Relaxed structures from a DFT study of interstitial O near the interface of monoclinic HfO2(001) on amorphous SiO2

They can include metastable forms and reference structures, such as a clean host or a free molecule. Learned potentials proposed many of the starting structures, and made any amorphous part.

A periodic cell (Hf50O179Si39), relaxed in HSE06:
268
Lattice="11.4649 0 0 0.1224 11.5557 0 0 0 26.6217" pbc="T T T"
O 10.504 1.834 0.114
O 0.536 4.082 0.059
O 2.885 8.643 0.099
O 7.948 8.839 0.111
O 3.457 11.324 0.095
O 1.182 6.74 0.215
O 6.164 4.149 0.312
O 2.789 2.297 0.521
O 9.649 5.299 0.533
O 0.598 9.313 0.516
O 7.461 0.259 0.632
Hf 5.694 11.406 0.682
O 5.459 7.014 0.774
Hf 3.548 6.783 0.961
Hf 10.008 9.019 0.977
Hf 0.792 2.235 1.226
Hf 7.765 4.491 1.248
Hf 9.132 0.792 1.412
Hf 4.734 3.194 1.394
Hf 0.14 5.589 1.588
Hf 2.414 10.103 1.556
Hf 6.831 7.993 1.679
O 1.203 0.318 1.786
O 8.32 2.69 1.818
O 3.624 4.901 1.765
O 5.859 9.73 1.888
O 10.642 7.357 2.01
O 5.482 1.455 2.37
O 10.138 10.695 2.408
O 0.92 3.78 2.548
O 7.756 6.17 2.465
O 3.295 8.363 2.574
O 10.833 1.75 2.746
O 8.627 8.672 2.722
O 6.314 4.025 2.828
O 1.693 6.276 2.82
O 3.868 10.969 2.781
O 3.555 2.856 3.236
O 10.343 5.121 3.237
O 8.159 0.565 3.292
O 1.26 9.742 3.276
O 5.906 7.588 3.5
Hf 0.226 0.004 3.66
Hf 7.157 2.296 3.688
Hf 2.633 4.621 3.697
Hf 9.508 6.973 3.711
Hf 4.848 9.353 3.745
Hf 3.982 1.055 4.033
Hf 1.781 7.935 4.134
Hf 8.681 10.304 4.102
Hf 10.872 3.355 4.161
Hf 6.329 5.692 4.176
O 1.949 0.791 4.419
O 8.868 3.046 4.508
O 4.334 5.397 4.479
O 6.668 10.044 4.451
O 11.24 7.563 4.57
O 5.875 1.319 5.038
O 1.321 3.64 5.107
O 8.231 5.935 5.118
O 10.56 10.557 5.055
O 3.657 8.254 5.163
O 11.167 1.471 5.345
O 4.387 10.725 5.342
O 6.616 3.779 5.386
O 2.08 6.079 5.413
O 8.97 8.388 5.371
O 3.611 2.043 5.911
O 1.377 8.977 5.923
O 8.296 11.298 5.931
O 10.513 4.382 5.964
O 5.973 6.588 6.055
Hf 1.608 1.741 6.29
Hf 8.496 4.054 6.345
Hf 10.867 8.627 6.345
Hf 6.295 10.973 6.284
Hf 3.944 6.361 6.371
Hf 9.918 0.422 6.721
Hf 5.333 2.755 6.72
Hf 3.119 9.662 6.745
Hf 0.787 5.068 6.789
Hf 7.723 7.346 6.783
O 8.979 2.236 7.131
O 4.369 4.53 7.136
O 6.728 9.123 7.079
O 2.156 11.452 7.055
O 11.333 6.86 7.236
O 6.221 1.053 7.656
O 1.666 3.357 7.72
O 10.896 10.28 7.658
O 8.593 5.654 7.765
O 4.016 7.961 7.769
O 4.802 10.527 7.913
O 0.12 1.291 7.957
O 7.034 3.627 7.988
O 2.464 5.921 8.033
O 9.372 8.194 8.03
O 8.853 0.093 8.531
O 2.026 9.306 8.513
O 4.3 2.435 8.555
O 11.183 4.716 8.625
O 6.695 7.04 8.672
Hf 7.916 1.875 8.905
Hf 5.709 8.815 8.904
Hf 1.109 11.121 8.892
Hf 3.333 4.208 8.964
Hf 10.249 6.516 9.068
Hf 4.71 0.59 9.282
Hf 0.16 2.892 9.379
Hf 7.125 5.206 9.428
Hf 2.504 7.554 9.44
Hf 9.409 9.835 9.365
O 2.718 0.264 9.69
O 7.418 9.563 9.698
O 5.11 4.903 9.831
O 9.643 2.458 9.858
O 0.549 7.116 9.924
O 6.584 0.854 10.249
O 11.296 10.125 10.222
O 2.04 3.15 10.318
O 8.983 5.383 10.385
O 4.465 7.743 10.39
O 7.345 3.298 10.533
O 5.164 10.217 10.466
O 0.469 1.004 10.566
O 2.849 5.599 10.625
O 9.709 7.929 10.729
O 4.323 1.572 11.1
O 2.182 8.827 11.114
O 8.993 10.93 11.143
O 11.262 3.868 11.254
Hf 2.336 1.295 11.534
O 6.737 6.114 11.495
Hf 9.218 3.623 11.591
Hf 4.74 5.879 11.617
Hf 7.066 10.485 11.582
Hf 0.134 8.263 11.718
Hf 6.13 2.203 11.82
Hf 3.987 9.298 11.849
Hf 10.775 11.53 11.858
Hf 1.545 4.623 12.031
O 7.445 8.75 12.331
O 2.837 10.936 12.28
O 5.032 3.917 12.445
Hf 8.411 7.051 12.371
O 1.495 6.885 12.575
O 11.017 9.821 12.727
O 7.228 0.67 12.817
O 9.637 1.657 12.777
O 2.566 2.97 12.829
O 7.628 3.071 13.039
O 4.075 7.629 13.007
O 5.344 10.542 13.004
O 9.338 4.966 13.069
O 3.14 0.342 13.237
O 0.646 0.658 13.193
O 10.491 7.079 13.158
O 3.284 5.365 13.27
Si 4.016 3.221 13.549
Si 8.247 1.689 13.628
O 0.464 4.804 13.649
Si 2.739 6.859 13.602
O 4.895 1.784 13.66
Si 10.571 5.595 13.932
Si 4.792 0.083 14.167
O 8.073 6.96 14.345
O 1.613 9.836 14.31
Si 0.856 11.305 14.522
O 3.879 3.64 15.059
O 2.327 7.409 15.061
O 10.818 11.02 15.115
O 6.067 0.276 15.203
O 8.184 1.636 15.241
O 4.035 10.87 15.309
O 10.379 5.375 15.525
Si 1.581 8.775 15.544
O 8.934 9.131 15.555
O 1.581 0.397 15.758
Si 8.208 7.677 15.766
O 11.485 8.577 15.879
Si 10.348 9.744 16.007
Si 6.818 1.329 16.131
O 5.971 2.706 16.395
O 6.748 7.844 16.411
Si 2.895 11.039 16.407
Si 4.592 3.553 16.493
O 2.337 9.54 16.762
O 4.793 5.1 16.892
O 9.017 6.898 16.964
Si 10.228 5.841 17.064
O 3.493 2.869 17.443
O 10.261 10.224 17.528
O 7.141 0.71 17.59
O 0.131 6.544 17.562
O 3.328 0.227 17.718
O 4.55 7.667 17.657
Si 6.052 8.285 17.782
O 6.254 9.868 17.89
Si 4.171 6.121 17.982
O 2.588 5.973 18.133
O 9.98 4.676 18.207
Si 3.028 1.668 18.394
O 1.454 1.75 18.71
Si 6.987 11.076 18.669
Si 1.166 6.347 18.776
Si 10.033 10.564 19.072
O 6.634 7.664 19.177
O 8.431 10.695 19.324
O 10.708 0.363 19.418
O 4.896 5.689 19.355
O 1.27 7.696 19.638
O 3.936 1.788 19.712
Si 10.671 4.366 19.675
O 0.621 5.15 19.712
Si 0.336 1.463 19.844
O 5.926 11.444 19.828
O 10.949 2.817 19.995
O 10.698 9.389 19.976
Si 6.116 6.438 20.087
O 7.344 5.438 20.333
Si 0.688 8.904 20.509
O 1.786 10.104 20.451
Si 4.789 0.813 20.667
O 9.766 4.87 20.919
O 1.138 0.981 21.191
O 5.797 1.721 21.528
O 5.492 6.851 21.535
O 3.772 11.546 21.516
Si 8.304 5.003 21.554
Si 2.17 11.227 21.565
O 5.229 4.213 22.015
O 7.742 3.578 22.146
O 0.54 8.462 22.065
Si 6.237 3 22.38
Si 5.04 5.715 22.596
O 8.279 6.173 22.698
O 1.71 10.601 23.012
O 3.544 5.838 23.125
Si 0.75 9.326 23.412
O 6.063 2.474 23.912
O 5.996 5.841 23.895
Si 7.395 6.603 24.002
O 10.783 9.806 23.965
O 10.142 0.695 24.341
O 7.13 8.168 24.259
O 11.238 2.98 24.426
O 1.712 4.668 24.368
O 8.288 10.413 24.502
O 3.535 1.43 24.595
Si 3.219 5.17 24.572
O 1.347 8.411 24.602
O 10.717 5.497 24.766
Si 9.815 10.762 24.808
Si 4.811 2.429 24.907
O 4.141 3.885 24.942
Si 0.336 4.353 25.071
Si 11.101 1.609 25.216
O 8.155 6.028 25.317
Si 7.284 9.413 25.297
O 1.137 1.078 25.686
O 3.445 6.208 25.728
O 5.955 10.197 25.721
Si 9.695 6.211 25.784
Si 2.773 1.095 25.987
O 10.151 7.717 26.018
Si 1.388 8.219 26.198
O 5.213 1.825 26.377
O 9.977 10.763 26.427

A periodic cell (Hf50O179Si39, charge -1, net moment 1 μB), relaxed in HSE06:
268
Lattice="11.4649 0 0 0.1224 11.5557 0 0 0 26.6217" pbc="T T T"
O 10.513 1.83 0.128
O 0.531 4.08 0.071
O 2.887 8.641 0.111
O 7.949 8.827 0.111
O 3.473 11.329 0.105
O 1.177 6.738 0.212
O 6.204 4.155 0.324
O 2.804 2.303 0.529
O 9.636 5.31 0.506
O 0.602 9.314 0.53
O 7.474 0.259 0.637
Hf 5.708 11.41 0.71
O 5.451 7.025 0.792
Hf 3.543 6.783 0.998
Hf 10.014 9.014 0.994
Hf 0.804 2.231 1.241
Hf 7.796 4.481 1.278
Hf 9.144 0.782 1.433
Hf 4.768 3.196 1.407
Hf 0.146 5.588 1.596
Hf 2.433 10.103 1.575
Hf 6.838 7.986 1.694
O 1.22 0.316 1.788
O 8.344 2.678 1.835
O 3.65 4.889 1.768
O 5.889 9.736 1.907
O 10.645 7.35 2.009
O 5.502 1.446 2.37
O 10.155 10.686 2.416
O 7.767 6.168 2.473
O 0.939 3.779 2.552
O 3.316 8.366 2.584
O 10.849 1.743 2.749
O 8.64 8.667 2.733
O 6.335 4.012 2.843
O 1.723 6.277 2.798
O 3.892 10.966 2.796
O 10.348 5.113 3.225
O 8.171 0.553 3.305
O 3.593 2.857 3.251
O 1.282 9.744 3.288
O 5.925 7.587 3.511
Hf 0.243 0.005 3.676
Hf 7.18 2.291 3.717
Hf 2.656 4.619 3.705
Hf 9.521 6.972 3.732
Hf 4.875 9.354 3.771
Hf 4.006 1.054 4.058
Hf 1.802 7.931 4.149
Hf 8.698 10.295 4.129
Hf 10.892 3.351 4.172
Hf 6.355 5.689 4.195
O 1.972 0.802 4.405
O 8.891 3.037 4.516
O 4.358 5.403 4.47
O 6.69 10.026 4.485
O 11.259 7.563 4.567
O 5.905 1.317 5.059
O 1.345 3.636 5.1
O 8.255 5.935 5.119
O 10.582 10.556 5.059
O 3.682 8.254 5.165
O 11.186 1.466 5.34
O 6.646 3.779 5.4
O 2.103 6.077 5.394
O 8.993 8.391 5.388
O 4.422 10.724 5.37
O 3.64 2.021 5.931
O 1.406 8.952 5.935
O 10.535 4.382 5.952
O 8.319 11.289 5.951
O 5.996 6.591 6.062
Hf 1.631 1.735 6.296
Hf 6.322 10.954 6.336
Hf 8.521 4.049 6.367
Hf 3.967 6.356 6.378
Hf 10.892 8.627 6.366
Hf 9.941 0.418 6.744
Hf 5.366 2.743 6.75
Hf 0.817 5.06 6.792
Hf 7.729 7.362 6.82
Hf 3.152 9.651 6.766
O 2.151 11.426 7.012
O 8.995 2.223 7.138
O 4.398 4.516 7.107
O 6.764 9.14 7.139
O 11.36 6.858 7.233
O 6.262 1.028 7.705
O 1.694 3.345 7.697
O 10.924 10.279 7.653
O 8.604 5.658 7.755
O 4.049 7.949 7.762
O 0.141 1.288 7.937
O 7.071 3.614 8.005
O 2.493 5.898 8.008
O 4.825 10.514 7.977
O 9.399 8.193 8.059
O 2.075 9.316 8.521
O 8.881 0.083 8.569
O 4.383 2.45 8.579
O 11.194 4.699 8.587
O 6.735 7.07 8.692
Hf 7.944 1.875 8.947
Hf 1.153 11.126 8.875
Hf 3.392 4.212 8.972
Hf 5.704 8.829 9.016
Hf 10.284 6.505 9.077
Hf 4.781 0.592 9.35
Hf 0.192 2.892 9.362
Hf 7.155 5.221 9.432
Hf 2.562 7.529 9.438
Hf 9.401 9.82 9.414
O 2.765 0.391 9.567
O 9.666 2.485 9.827
O 5.16 4.933 9.788
O 7.412 9.578 9.8
O 0.58 7.027 9.931
O 11.332 10.098 10.185
O 2.056 3.206 10.27
O 6.677 0.857 10.358
O 9.033 5.364 10.352
O 4.477 7.746 10.36
O 0.519 0.991 10.524
O 7.37 3.322 10.583
O 2.915 5.597 10.617
O 5.144 10.243 10.624
O 9.747 7.909 10.77
O 4.398 1.607 11.12
O 2.162 8.706 11.059
O 11.284 3.868 11.226
O 9.057 10.855 11.229
Hf 2.393 1.306 11.468
O 6.808 6.168 11.456
Hf 9.247 3.646 11.573
Hf 4.788 5.951 11.603
Hf 7.073 10.519 11.712
Hf 0.228 8.15 11.755
Hf 10.916 11.376 11.818
Hf 6.218 2.216 11.945
Hf 1.558 4.627 12.019
Hf 3.757 9.457 12.043
O 2.738 11.095 12.119
Hf 8.438 7.075 12.397
O 9.59 1.533 12.512
O 5.148 3.999 12.463
O 7.503 8.804 12.464
O 1.554 6.707 12.581
O 2.606 2.977 12.787
O 11.24 9.737 12.757
O 4.217 7.512 12.938
O 7.311 0.659 13.016
O 9.348 5.016 13.036
O 7.795 3.045 13.118
O 0.508 0.795 13.235
O 10.544 7.067 13.216
O 5.242 10.718 13.182
O 3.346 5.298 13.312
Si 3.966 3.529 13.529
O 4.896 1.899 13.607
O 0.438 4.69 13.643
Si 2.799 6.969 13.634
O 2.334 8.858 13.662
Si 8.415 1.705 13.845
Si 10.601 5.562 13.928
Si 4.76 0.359 14.226
O 8.016 6.901 14.358
O 10.046 1.962 14.523
O 3.213 0.28 14.677
Si 11.246 0.794 14.66
O 10.427 11.055 14.986
O 3.793 3.558 15.109
O 2.401 7.154 15.246
Si 1.79 8.706 15.189
O 7.832 1.63 15.383
O 10.405 5.389 15.53
O 0.2 8.729 15.482
O 5.622 0.322 15.589
O 9.026 8.947 15.643
O 0.914 0.783 15.827
Si 8.148 7.581 15.789
Si 10.419 9.697 15.879
Si 2.454 11.53 15.977
O 2.339 9.916 16.121
Si 6.565 1.403 16.335
O 6.692 7.906 16.396
O 5.813 2.818 16.617
Si 4.451 3.681 16.553
O 4.671 5.258 16.795
O 8.818 6.69 16.992
Si 10.144 5.784 17.064
O 3.071 0.503 17.298
O 10.509 10.131 17.438
O 3.355 3.137 17.602
O 11.397 6.652 17.629
O 4.442 7.794 17.622
O 6.973 0.808 17.784
Si 5.969 8.348 17.751
Si 4.039 6.244 17.907
O 6.18 9.928 17.878
O 2.46 6.065 18.056
O 9.984 4.56 18.154
Si 2.955 1.752 18.307
Si 6.974 11.05 18.72
O 1.435 1.826 18.802
Si 1.056 6.382 18.755
Si 10.104 10.524 18.945
O 6.534 7.712 19.148
O 8.491 10.619 19.13
O 10.711 0.358 19.325
O 4.763 5.778 19.28
O 4.01 1.522 19.485
Si 10.626 4.331 19.651
O 0.567 5.137 19.668
O 1.239 7.684 19.673
Si 0.29 1.458 19.87
Si 6.002 6.474 20.034
O 10.706 9.401 19.953
O 6.027 11.282 20.019
O 10.885 2.797 20.064
O 7.226 5.461 20.267
Si 0.673 8.906 20.525
O 1.789 10.091 20.463
Si 4.798 0.732 20.634
O 9.675 4.9 20.829
O 1.066 0.942 21.218
O 5.712 1.788 21.428
O 3.618 0.017 21.524
Si 8.217 5.039 21.472
O 5.401 6.874 21.495
Si 2.148 11.222 21.579
O 5.154 4.246 22.002
O 7.667 3.616 22.079
O 0.509 8.474 22.08
Si 6.168 3.027 22.327
Si 4.994 5.752 22.586
O 8.226 6.221 22.604
O 1.709 10.592 23.027
O 3.515 5.876 23.159
Si 0.739 9.326 23.432
O 6.028 2.455 23.846
O 5.989 5.878 23.853
Si 7.394 6.635 23.948
O 10.775 9.81 23.98
O 7.127 8.195 24.24
O 10.148 0.697 24.355
O 11.23 2.983 24.44
O 1.733 4.628 24.39
O 8.286 10.426 24.517
O 3.532 1.44 24.602
Si 3.225 5.172 24.598
O 1.345 8.412 24.613
O 10.752 5.513 24.761
Si 9.812 10.768 24.828
Si 4.817 2.429 24.898
O 4.177 3.899 24.933
Si 0.344 4.35 25.084
Si 11.106 1.61 25.233
O 8.189 6.043 25.226
Si 7.282 9.418 25.308
O 1.147 1.083 25.692
O 5.955 10.2 25.735
O 3.443 6.199 25.761
Si 9.704 6.225 25.759
Si 2.783 1.1 26.001
O 10.158 7.728 26.013
Si 1.39 8.22 26.213
O 5.237 1.836 26.365
O 9.982 10.762 26.442

A periodic cell (Hf50O179Si39, charge -2), relaxed in HSE06:
268
Lattice="11.4649 0 0 0.1224 11.5557 0 0 0 26.6217" pbc="T T T"
O 10.524 1.828 0.129
O 0.535 4.082 0.073
O 2.894 8.642 0.118
O 7.954 8.821 0.106
O 3.483 11.33 0.1
O 1.18 6.739 0.212
O 6.221 4.158 0.319
O 2.811 2.304 0.524
O 9.64 5.314 0.496
O 0.608 9.317 0.534
O 7.484 0.254 0.641
Hf 5.716 11.411 0.719
O 5.452 7.025 0.799
Hf 3.544 6.783 1.015
Hf 10.019 9.015 0.998
Hf 0.814 2.233 1.246
Hf 7.809 4.481 1.281
Hf 9.153 0.783 1.439
Hf 4.785 3.198 1.41
Hf 0.155 5.591 1.601
Hf 2.444 10.108 1.581
Hf 6.845 7.984 1.698
O 1.232 0.32 1.784
O 8.356 2.678 1.828
O 3.662 4.885 1.762
O 5.9 9.736 1.903
O 10.651 7.351 2.003
O 5.515 1.444 2.365
O 10.166 10.686 2.413
O 7.778 6.169 2.472
O 0.951 3.781 2.551
O 3.329 8.37 2.586
O 10.859 1.745 2.748
O 8.649 8.67 2.729
O 6.345 4.011 2.838
O 1.744 6.281 2.786
O 3.908 10.971 2.789
O 3.61 2.861 3.248
O 10.364 5.12 3.225
O 8.188 0.559 3.31
O 1.296 9.751 3.286
O 5.939 7.593 3.513
Hf 0.256 0.011 3.682
Hf 7.195 2.297 3.724
Hf 2.67 4.622 3.708
Hf 9.533 6.979 3.739
Hf 4.888 9.36 3.777
Hf 4.02 1.058 4.065
Hf 8.708 10.296 4.138
Hf 10.906 3.354 4.18
Hf 6.369 5.691 4.203
Hf 1.817 7.936 4.156
O 1.986 0.808 4.399
O 8.903 3.054 4.5
O 4.371 5.409 4.461
O 6.7 10.035 4.479
O 11.272 7.571 4.557
O 5.922 1.323 5.057
O 1.363 3.646 5.093
O 8.271 5.941 5.115
O 10.595 10.565 5.053
O 3.698 8.263 5.163
O 11.202 1.474 5.335
O 6.66 3.785 5.394
O 2.12 6.089 5.383
O 9.007 8.396 5.38
O 4.435 10.734 5.367
O 3.655 2.027 5.926
O 1.42 8.96 5.928
O 10.55 4.377 5.957
O 8.333 11.271 5.959
O 6.009 6.591 6.059
Hf 1.644 1.74 6.302
Hf 6.334 10.954 6.347
Hf 8.532 4.051 6.373
Hf 3.98 6.366 6.382
Hf 10.903 8.636 6.372
Hf 9.953 0.422 6.754
Hf 5.383 2.746 6.758
Hf 0.832 5.077 6.796
Hf 7.744 7.363 6.832
Hf 3.162 9.662 6.775
O 2.168 11.438 7.008
O 8.978 2.21 7.099
O 4.416 4.522 7.098
O 6.765 9.135 7.127
O 11.375 6.871 7.219
O 10.946 10.281 7.645
O 6.276 1.027 7.703
O 1.709 3.352 7.686
O 8.621 5.655 7.749
O 4.056 7.957 7.755
O 0.157 1.296 7.93
O 7.082 3.616 8.002
O 2.511 5.908 7.998
O 4.839 10.518 7.977
O 9.408 8.198 8.053
O 2.084 9.33 8.515
O 8.915 0.099 8.578
O 4.397 2.454 8.573
O 11.239 4.737 8.584
O 6.749 7.068 8.688
Hf 1.158 11.139 8.891
Hf 7.962 1.884 8.954
Hf 3.419 4.226 8.973
Hf 5.712 8.829 9.025
Hf 10.296 6.52 9.094
Hf 4.807 0.597 9.363
Hf 0.221 2.919 9.353
Hf 2.566 7.544 9.45
Hf 9.414 9.822 9.439
Hf 7.187 5.22 9.453
O 2.782 0.395 9.568
O 9.69 2.575 9.722
O 5.176 4.931 9.792
O 7.41 9.586 9.784
O 0.589 7.067 9.93
O 11.336 10.156 10.188
O 2.099 3.222 10.257
O 4.489 7.743 10.348
O 6.699 0.859 10.355
O 9.046 5.414 10.352
O 0.534 1.038 10.531
O 7.4 3.316 10.586
O 2.924 5.617 10.603
O 5.145 10.252 10.633
O 9.764 7.945 10.761
O 4.428 1.611 11.121
O 2.174 8.746 11.051
O 11.321 3.882 11.206
O 9.047 10.812 11.227
O 6.809 6.166 11.447
Hf 2.426 1.331 11.452
Hf 9.284 3.553 11.6
Hf 4.796 5.955 11.604
Hf 7.097 10.52 11.729
Hf 0.231 8.217 11.772
Hf 10.871 11.496 11.835
Hf 6.277 2.206 11.979
Hf 1.572 4.646 12.012
Hf 3.757 9.494 12.058
O 2.735 11.133 12.145
O 9.532 1.622 12.345
Hf 8.455 7.055 12.373
O 5.165 3.995 12.463
O 7.503 8.782 12.453
O 1.56 6.727 12.564
O 11.191 9.793 12.734
O 2.616 2.987 12.781
O 4.218 7.54 12.925
O 7.334 0.649 13.021
O 9.374 5.011 13.004
O 7.795 3.071 13.146
O 10.546 7.08 13.21
O 5.218 10.715 13.214
O 0.428 0.784 13.31
O 3.364 5.319 13.289
Si 3.989 3.506 13.52
O 4.887 1.896 13.612
O 0.461 4.709 13.638
Si 2.807 6.975 13.614
O 2.299 8.868 13.651
Si 8.506 1.736 13.844
Si 10.61 5.566 13.906
Si 4.731 0.362 14.248
O 7.993 6.865 14.334
O 3.179 0.309 14.693
Si 11.165 0.78 14.744
O 9.977 1.872 14.721
O 3.801 3.586 15.096
O 10.436 10.964 15.051
O 2.442 7.156 15.232
Si 1.796 8.694 15.189
O 7.713 1.698 15.324
O 10.411 5.393 15.509
O 0.216 8.657 15.521
O 5.565 0.318 15.625
O 9.04 8.847 15.69
Si 8.12 7.512 15.778
O 0.879 0.756 15.885
Si 10.426 9.616 15.919
Si 2.422 11.526 15.988
O 2.342 9.905 16.117
Si 6.531 1.416 16.324
O 6.666 7.874 16.383
Si 4.407 3.681 16.561
O 5.745 2.801 16.69
O 4.633 5.254 16.826
Si 10.103 5.73 17.044
O 8.737 6.573 16.979
O 3.047 0.484 17.32
O 10.506 10.02 17.494
O 3.267 3.141 17.572
O 11.318 6.63 17.65
O 4.414 7.8 17.62
Si 5.95 8.337 17.732
O 6.982 0.799 17.762
Si 3.991 6.256 17.911
O 6.173 9.914 17.86
O 2.408 6.092 18.044
O 9.974 4.492 18.127
Si 2.915 1.754 18.296
Si 6.957 11.049 18.693
O 1.402 1.816 18.814
Si 1 6.367 18.751
Si 10.075 10.488 18.965
O 6.507 7.702 19.136
O 8.462 10.603 19.138
O 10.684 0.331 19.316
O 4.694 5.805 19.304
O 3.983 1.567 19.478
Si 10.601 4.293 19.629
O 0.543 5.099 19.653
O 1.168 7.659 19.685
Si 0.255 1.431 19.868
Si 5.963 6.476 20.028
O 10.658 9.401 20.029
O 5.993 11.295 19.982
O 10.847 2.768 20.081
O 7.179 5.447 20.252
Si 0.635 8.886 20.547
O 1.764 10.06 20.465
Si 4.771 0.745 20.604
O 9.64 4.892 20.788
O 1.028 0.912 21.218
O 5.685 1.784 21.424
Si 8.189 5.034 21.443
O 3.593 0.014 21.488
O 5.395 6.879 21.503
Si 2.128 11.204 21.565
O 5.139 4.247 22.008
O 7.65 3.609 22.06
O 0.51 8.449 22.104
Si 6.152 3.023 22.318
Si 4.991 5.754 22.592
O 8.212 6.218 22.575
O 1.715 10.579 23.023
O 3.516 5.885 23.172
Si 0.745 9.319 23.441
O 6.029 2.452 23.838
O 5.994 5.878 23.853
Si 7.4 6.637 23.931
O 10.783 9.812 23.985
O 7.133 8.196 24.231
O 10.152 0.698 24.356
O 11.233 2.984 24.443
O 1.746 4.615 24.397
O 8.293 10.424 24.516
O 3.539 1.443 24.602
Si 3.233 5.173 24.61
O 1.356 8.412 24.623
O 10.77 5.519 24.758
Si 9.818 10.769 24.831
Si 4.825 2.43 24.899
O 4.191 3.903 24.935
Si 0.352 4.349 25.088
Si 11.114 1.609 25.234
O 8.21 6.045 25.198
Si 7.288 9.416 25.308
O 1.155 1.079 25.682
O 5.963 10.202 25.734
O 3.446 6.199 25.772
Si 9.716 6.231 25.753
Si 2.789 1.101 26
O 10.166 7.734 26.007
Si 1.396 8.223 26.222
O 5.249 1.838 26.363
O 9.988 10.762 26.442
